DFT results

Q: What does GGA-PBEsol give for RbTlHfF₆ [P312]?
A: The G_Hill is 6.35 GPa, the Young's modulus E in the Hill approximation is 16.88 GPa, the C11 is 37.70 GPa, the C12 is 26.34 GPa and the C13 is 10.11 GPa.

Q: What does r²SCAN+rVV10 give for Zr₃Te₃SSe₂ [Cm]?
A: The mean atomic volume is 28.4 Å³/atom.

Task: estimate the HSE result for Na₄Se₃S [P3m1] (remark: without LO-TO splitting).
Answer: highest optical phonon frequency at Γ 368 cm-1

Q: What does Stillinger-Weber (force field) give for Zn₆S₃Se₂Te [P3m1] (+0.75% biaxial strain parallel to (0001))?
A: The lowest zone-centre optic mode frequency (negative when imaginary) is 39.04 cm-1.

Q: What does DFT-LDA give for In₃Sn₂PbSb₃ [R3] (remark: doubtful: it includes the strain energy of another functional's geometry)?
A: The ΔE_mix vs. P3m1 InSnSb and P3m1 InPbSb is 1.375 meV per atom.

Q: What does SOGGA give for Y6CrIn2N3 [C2/m]?
A: The mean atomic volume is 20.0 Å³/atom.

Q: What does SevenNet-l3i5 (machine-learned potential) give for Au₂Ag₃ [Immm]?
A: The mean atomic volume is 18.1 Å³/atom.

Q: What does HSE give for Ge₂RuNbO₆ [R3]?
A: The largest on-site spin moment is 0.672 μ_B.